{"compound": "t-HfO2:Y (P42/nmc) with 12.5% Y on the cation sublattice and 3.12% charge-compensating V_O on the O sublattice", "system": "stress-free, one quasi-random Hf28Y4O62 cell", "method": "DFT (LDA)", "remark": "not checked against measurements; the tetragonal cell is distorted, and is tetragonal only on average; the cell is held, and may deform if free", "mean optical dielectric constant": 5.05}
{"compound": "tetragonal (P42/nmc) HfO2 with Ba on 3.12% of the cation sites and compensating vacancies on 1.56% of the O sites", "system": "clamped to the polar phase's (001) plane at -1% biaxial strain, in its own lowest orientation, one quasi-random Hf31BaO63 cell", "method": "DFT (PBEsol)", "remark": "not checked against measurements; the tetragonal cell is distorted, and is tetragonal only on average", "mean optical dielectric constant": 5.15}
{"compound": "baddeleyite-type ZrO2 (P21/c) containing compensating V_O on 3.12% of the O sublattice and 12.5% Al (cation basis) that fills in turn neighboring cation planes whose normal is the polar phase's b axis", "system": "stress-free, Zr28Al4O62 cell", "method": "DFT (PBEsol)", "remark": "not checked against measurements", "mean optical dielectric constant": 4.99}
{"compound": "monoclinic (P21/c) ZrO2 with Er on 6.25% of the cation sites and compensating vacancies on 1.56% of the O sites", "system": "stress-free, one quasi-random Zr30Er2O63 cell", "method": "DFT (LDA)", "remark": "not checked against measurements", "mean optical dielectric constant": 5.19}
{"compound": "t-Hf0.5Zr0.5O2:Zn (P42/nmc) with 3.12% Zn on the cation sublattice and 1.56% charge-compensating V_O on the O sublattice", "system": "clamped to the polar phase's (111) plane at -2% biaxial strain, in its own lowest orientation, one quasi-random Zr16Hf15ZnO63 cell", "method": "DFT (r2SCAN)", "remark": "not checked against measurements; the tetragonal cell is distorted, and is tetragonal only on average", "mean optical dielectric constant": 4.77}
{"compound": "t-ZrO2:Ba (P42/nmc) with 3.12% Ba on the cation sublattice and 1.56% charge-compensating V_O on the O sublattice", "system": "clamped to the polar phase's (111) plane at +3% biaxial strain, in its own lowest orientation, one quasi-random Zr31BaO63 cell", "method": "r2SCAN+rVV10", "remark": "not checked against measurements; the tetragonal cell is distorted, and is tetragonal only on average", "mean optical dielectric constant": 4.98}
{"compound": "Hf0.5Zr0.5O2 (polar orthorhombic Pca2₁) doped with Fe on 6.25% of the cation sublattice and charge-balanced by vacancies on 1.56% of O sites", "system": "stress-free, one quasi-random Hf15Zr15Fe2O63 cell", "method": "DFT (r2SCAN)", "remark": "not checked against measurements", "mean optical dielectric constant": 4.95}
{"compound": "polar orthorhombic (Pca21) HfO2 with Ta on 6.25% of the cation sites and N on 3.12% of the anion sites", "system": "stress-free, one quasi-random Hf30Ta2O62N2 cell", "method": "DFT (LDA)", "remark": "not checked against measurements", "mean optical dielectric constant": 5.35}